Simulation summary

DFT (r2SCAN) gives Sc₂Zr₂N₃ (C2/m) an absorption of a small sphere in water (400 to 700 nm) of 22 μm²/μm³ and an absorption of a small sphere in water (700 to 1350 nm) of 7.2 μm²/μm³.